DFT results

- Σ75 (7-51)[11-2] symmetric tilt grain boundary in CsCl-type RhAl: r2SCAN shortest Al-Al distance 2.51 Å, shortest Al-Rh distance 2.35 Å, shortest Rh-Rh distance 2.72 Å